Computed values

| Formula | Symmetry | System | Method | Remark | Result |
|---|---|---|---|---|---|
| elpasolite Cs₂NaScF₆ | No. 225 | - | DFT-r2SCAN | The zero-point shift is larger than 1.5 eV, far beyond any that we have tested, so it's doubtful | electron-phonon contribution to the band gap temperature coefficient at 300 K (fixed lattice) -2.75 meV/K; fixed-lattice el-ph contribution to ΔE_g(ZPR) -1563 meV; constant-volume vibrational band-gap renormalisation at 300 K -2022 meV |
| Ga3AlN4 | P-43m | at 300 K | DFT-r2SCAN | - | frequency at which the normalised accumulated lattice thermal conductivity reaches 50% 107 cm-1; frequency at which the normalised accumulated lattice thermal conductivity reaches 90% 174 cm-1 |
| La₂Cu₂O₂TeS | No. 99 | - | DFT-r2SCAN | - | maximum phonon frequency 536 cm-1; frequency of the highest longitudinal optical (LO) mode at the Γ point 536 cm-1; phonon band centre 188 cm-1; Debye temp. (from avg. phonon frequency) 360 K; widest phononic band gap 21 cm-1; zero-point energy correction 34.9 meV atom⁻¹ |
| Cs₂LiY(BH₄)₆ | No. 202 | holes | HSE06 with spin–orbit coupling | - | Seebeck coefficient (1e+18 cm⁻³ doping, 300 K) 672 uV/K; Seebeck coefficient (1e+19 cm⁻³ doping, 300 K) 474 uV/K; Seebeck coefficient (1e+20 cm⁻³ doping, 300 K) 280 uV/K; Seebeck coefficient (1e+21 cm⁻³ doping, 300 K) 112 uV/K |
| Cs₂PtCl₄ | No. 123 | n-type conduction | r2SCAN with spin–orbit coupling | - | largest ratio of power factor to scattering time at 300 K 11 ×10¹⁰ W/(m K² s); largest ratio of power factor to scattering time at 600 K 20 ×10¹⁰ W/(m K² s); largest ratio of power factor to scattering time at 900 K 24 ×10¹⁰ W/(m K² s) |
| KAsO₂ | No. 57 | - | DFT-r2SCAN | - | axial strain ε_a (%) at a volume strain of 1% 0.65; percent change in lattice parameter b per 1% change in volume 0.22; % change in c per 1% change in cell volume 0.14 |
| HoPO₄ | No. 141 | - | DFT-HSE06 | - | high-frequency dielectric constant 3.03; refr. index 1.74; birefringence Δn 0.094; below-bandgap Fresnel reflectance 0.073; α_el 6.80 Å³ per formula unit |
| o-YMnO₃ | - | at 300 K | r2SCAN+U | - | phonon thermal conductivity (κ_ph) 5.8 W/m-K; isotope-pure lattice thermal conductivity (LTC) 5.8 W/m-K; lattice contribution to the thermal conductivity with 100 nm grains 4.3 W/m-K; lattice thermal diffusivity 2.0 mm²/s; isochoric heat capacity Cv 2.87 MJ/(m³ K); heat-capacity-weighted anharmonic phonon linewidth as a percentage of frequency 1.9 |
| Bi2O3 | P-421c | - | DFT-r2SCAN | - | highest LO frequency of the IR-active modes 646 cm-1 |
| Ti7O13 | P-1 | - | r2SCAN+U | - | rms atomic displacement of titanium per Cartesian direction at 0 K 0.040 angstrom; rms atomic displacement of oxygen per Cartesian direction at 0 K 0.054 angstrom |
| α-NiMoO4 | C2/m | at 300 K | r2SCAN+U | - | frequency at which the normalised accumulated lattice thermal conductivity reaches 50% 64 cm-1; frequency at which the normalised accumulated lattice thermal conductivity reaches 90% 182 cm-1 |
| MoNiP₂ | No. 194 | - | DFT-r2SCAN | - | F_vib including zero-point energy at 50 K 50 meV atom⁻¹; F_vib including zero-point energy at 100 K 48 meV atom⁻¹; F_vib including zero-point energy at 200 K 38 meV atom⁻¹; F_vib including zero-point energy at 298 K 19 meV atom⁻¹; F_vib including zero-point energy at 600 K -79 meV atom⁻¹; F_vib including zero-point energy at 1000 K -267 meV atom⁻¹ |